r2SCAN+rVV10 gives carbon replacing gallium in GaSb (1 out of 16) an energy of substitution of 4.2 eV. GGA-PBEsol predicts that Ca substituting for Mg (site 2 of 2) in Mg2SnSiAs4 [I-4] (1 in 10) has an energy of substitution of -0.5 eV. GGA-PBEsol predicts that titanium replacing niobium (next to 4 Nb and 8 Pt) in Nb4RhPt3 [P4/mmm, tetragonal] (1 out of 16) (remark: doubtful) has an energy of substitution of -0.5 eV. HSE predicts that nitrogen replacing oxygen in La2BiO2 [I4/mmm, tetragonal] (1 out of 10) has an energy of substitution of 4.3 eV. r²SCAN gives lanthanum replacing yttrium in YRhSb [F-43m, cubic] (1 out of 8) an energy of substitution of 0.2 eV. WC predicts that hafnium replacing tantalum (site 4 of 4) in Ta4Cr2C3 [P3m1, trigonal] (1 out of 16) (remark: doubtful: it includes the strain energy of another functional's geometry) has an energy of substitution of 0.2 eV. GGA-PBEsol gives Mn substituting for Ti (site 1 of 2) in CrTiHfN3 [Cm] (1 in 6) an energy of substitution of 3.2 eV. r²SCAN gives Pb substituting for Ru in Ca2Ru2O7 [I41/amd] (1 in 8) an energy of substitution of 1.7 eV. GGA-PBEsol predicts that tellurium replacing copper (site 1 of 2) in Cu3AsS4 [I-42m, tetragonal] (1 out of 12) has an energy of substitution of 2.1 eV. PET-MAD-S 1.6 (machine-learned potential) gives titanium replacing niobium (site 3 of 6) in Nb3S5 [P1, triclinic] (1 out of 12) an energy of substitution of -0.4 eV. GGA-PBEsol predicts that nickel replacing platinum (4-fold site) in Y2Pt3AuAl4 [P-4m2, tetragonal] (1 out of 12) has an energy of substitution of 1.2 eV. r2SCAN+D3(BJ)-ATM gives silicon replacing boron in SrB2F8 [C2/m, monoclinic] (1 out of 8) an energy of substitution of 2.2 eV. r2SCAN+rVV10 predicts that indium replacing tin (site 1 of 2) in CrPd12Sn3 [P4/mmm, tetragonal] (1 out of 6) (remark: doubtful: it includes the strain energy of another functional's geometry) has an energy of substitution of 0.1 eV. HSE predicts that silver replacing magnesium (next to 2 Cu, 2 La and 8 Mg) in Mg4LaCu [P-62m, hexagonal] (1 out of 24) has an energy of substitution of -0.1 eV. GGA-PBEsol gives zinc replacing copper in CaLaCuSe2Te [Cmcm, orthorhombic] (1 out of 6) an energy of substitution of 0.4 eV. GGA-PBEsol gives copper replacing platinum (next to 12 Pt) in MgPt7 [Fm-3m, cubic] (1 out of 28) an energy of substitution of 0.1 eV. SevenNet-0 (machine-learned potential) gives sulfur replacing oxygen in Ca4OCl6 [P63mc, hexagonal] (1 out of 4) an energy of substitution of 2.9 eV. AM05 predicts that platinum replacing yttrium in AlB2-type YB2 [P6/mmm, hexagonal] (1 out of 18) (remark: doubtful: it includes the strain energy of another functional's geometry) has an energy of substitution of 1.8 eV. GGA-PBEsol predicts that lutetium replacing tantalum in anti-CdI2-type Ta2C (1 out of 18) has an energy of substitution of 1.3 eV. r2SCAN+D3(BJ) predicts that oxygen replacing carbon (site 1 of 2) in Ti2CN [P-1, triclinic] (1 out of 6) has an energy of substitution of -3.6 eV. r²SCAN gives vanadium replacing tantalum (site 2 of 4) in Ta4WC2N3 [P3m1, trigonal] (1 out of 16) an energy of substitution of 0.3 eV. r²SCAN gives indium replacing cadmium in rhombohedral CdSnO3 (1 out of 8) an energy of substitution of -0.2 eV. SevenNet-l3i5 (machine-learned potential) predicts that calcium replacing magnesium in MgLaCuZn [F-43m, cubic] (1 out of 8) has an energy of substitution of 0.5 eV. PET-OMat-S (machine-learned potential) gives iodine replacing selenium (site 3 of 4) in a sheet of PtSSe (1 out of 12) an energy of substitution of 0.7 eV. HSE gives magnesium replacing sodium (12-fold site) in Na2Ge3P3 [P-1, triclinic] (1 out of 8) an energy of substitution of 1.4 eV. PET-OMat-S (machine-learned potential) gives scandium replacing zirconium in ZrGe2O6 [C2/c, monoclinic] (1 out of 4) an energy of substitution of 2.0 eV. r2SCAN+rVV10 predicts that indium replacing iridium in L12 TiIr3 (1 out of 24) (remark: doubtful: it includes the strain energy of another functional's geometry) has an energy of substitution of 0.7 eV. SOGGA predicts that Hf substituting for In (next to 2 As and 2 Sb) in In3GaAs3Sb [Pm] (1 in 12) (remark: doubtful) has an energy of substitution of 0.5 eV. PET-OMat-S (machine-learned potential) predicts that cobalt replacing copper in PdCuAl2 [P4/mmm, tetragonal] (1 out of 8) has an energy of substitution of -0.7 eV. GGA-PBEsol gives titanium replacing tungsten in W2C [P-31m, trigonal] (1 out of 18) an energy of substitution of -1.8 eV. r²SCAN predicts that indium replacing bismuth (next to 8 Bi and 4 Sr) in SrCaBi6 [P4/mmm, tetragonal] (1 out of 24) (remark: doubtful) has an energy of substitution of -0.1 eV. HSE gives palladium replacing silicon in Si2CN4 [Pc, monoclinic] (1 out of 8) (remark: doubtful: it includes the strain energy of another functional's geometry) an energy of substitution of 8.1 eV.